| compound | system | method | remark | etch product desorption energy [eV] |
|---|---|---|---|---|
| InF₃ (01-12) surface | reaction In(dmae)3* → In vacancy + In(dmae)3(g) (dmae = 2-dimethylaminoethoxide) at a top In atom (originally bonded to 6 F), cell area 1.17 nm² | rev-vdW-DF2//r²SCAN+rVV10 | not checked against measurements; crowded by its periodic images | 4.39 |
| sixfold-coordinated site on GaF₃(01-12) | reaction Ga(NMe2)3* → Ga vacancy + Ga(NMe2)3(g) at a top Ga atom (originally bonded to 6 F), cell area 2.01 nm² | rev-vdW-DF2//r²SCAN+rVV10 | not checked against measurements; a state may be metastable | 4.55 |
| β-ZrF₄(100) carrying one extra ZrF₄ formula unit | reaction ZrH* + 3 F* → ZrHF3(g) at the added Zr atom (originally bonded to 6 F), cell area 1.54 nm² | RPBE//r²SCAN+rVV10 | not checked against measurements | 0.00 |
| (01-12) surface of α-AlF₃ at its hexacoordinate site | reaction Al(HCOO)* + 2 F* → Al vacancy + AlF2(HCOO)(g) at a top Al atom (originally bonded to 6 F), cell area 1.92 nm² | HSE06-D3(BJ)//r²SCAN+rVV10 | not checked against measurements | 6.01 |
| fluorinated monoclinic ZrO2(-111), with 18.0 F per nm² | reaction Zr(SCH3)* + 3 F* → Zr vacancy + ZrF3(SCH3)(g) at a top Zr atom (originally bonded to 6 F; already out on the surface, 6.4 Å from its lattice site), in a rebuilt form of the surface, 1.33 nm² cell | RPBE//r²SCAN+rVV10 | not checked against measurements; the surface has many rebuilt forms, and lower ones may exist; the surface is metastable, as it has a lower form | 0.02 |
| LaCl₃ (10-10) surface | reaction La(Me2amd)2* + Cl* → La vacancy + LaCl(Me2amd)2(g) (Me2amd = N,N'-dimethylacetamidinate) at a top La atom (originally bonded to 8 Cl), cell area 1.96 nm² | HSE06-D3(BJ)//r²SCAN+rVV10 | not checked against measurements | 4.79 |
| CuCl2(001) | reaction Cu(PF3)2* + 2 Cl* → Cu vacancy + CuCl2(PF3)2(g) at a top Cu atom (originally bonded to 4 Cl), 1.67 nm² cell | rev-vdW-DF2//r²SCAN+rVV10 | not checked against measurements; a lower magnetic state may exist; an electron also moves, which the equation doesn't show; another spin state is close in energy; its electronic state is in doubt | 1.88 |